First-principles data

Formula, Case, Theory, Remark, Result
GaN(10-10) surface with one terminal Ga-F bond per top-layer Ga and one terminal N-H bond per top-layer N, "etch step *NH + HF(g) → F (on 1 Ga) + *NH-H (HF splitting its H-F bond), 0.99 nm² cell", r²SCAN+rVV10, -, N-H distance at the transition state (a bond that the reaction forms) 1.24 Å; F-H distance at the transition state (a bond that the reaction breaks) 1.16 Å; lower bound on the transition state's imaginary frequency 479 cm-1
AlN(10-10) surface with one terminal Al-F bond per top-layer Al and one terminal N-H bond per top-layer N, "etch step *NH + HF(g) → F (on 1 Al) + *NH-H (HF splitting its H-F bond), 0.93 nm² cell", r²SCAN+rVV10, -, N-H distance at the transition state (a bond that the reaction forms) 1.19 Å; F-H distance at the transition state (a bond that the reaction breaks) 1.22 Å; lower bound on the transition state's imaginary frequency 318 cm-1
bare (110) face of NiAl, "reaction aniline → NHPh* + H* (by N-H scission), 0.92 nm² cell", r²SCAN+rVV10, -, N-H distance at the transition state (a bond that the reaction breaks) 1.52 Å; lower bound on the transition state's imaginary frequency 840 cm-1; zero-point correction to the transition-state energy (relative to the separated reactants) -0.18 eV
clean β-Si3N4(0001) surface, "etch step *NH2 + *NH → *N + NH3(g) (NH3 forming from NH2 and a neighbouring NH; once the site has reacted with 3 HCl), 1.50 nm² cell", r²SCAN+rVV10, "the surface is metastable, as it has a lower form", "N-H distance at the transition state (a bond that the reaction forms) 1.72 Å; N-H distance at the transition state (a bond that the reaction breaks) 1.12 Å; N-Si distance at the transition state (a bond that the reaction breaks, shorter of two) 1.77 Å; N-Si distance at the transition state (a bond that the reaction breaks, longer of two) 2.90 Å; lower bound on the transition state's imaginary frequency 834 cm-1"